Computed values

When Ru(Me-amd)2(CO)2 adsorbed on Ru(10-15) precovered with 10.6 B per nm² (1.69 nm² cell, Me-amd: N,N'-dimethylacetamidinate) is calculated with rev-vdW-DF2 (remark: the surface itself rearranges; a bond is so stretched that an adsorbate may be little more than its pieces; the search may have missed a lower arrangement of the layer), the nearest surface B distance from adsorbate Ru is 2.61 Å, the shortest Ru(adsorbate)–Ru(surface) bond length is 2.65 Å, the nearest surface B distance from adsorbate N is 1.56 Å, the nearest surface Ru distance from adsorbate C is 1.88 Å, the nearest surface Ru distance from adsorbate O is 2.34 Å and the max. Ru-N bond length (adsorbate) is 2.18 Å.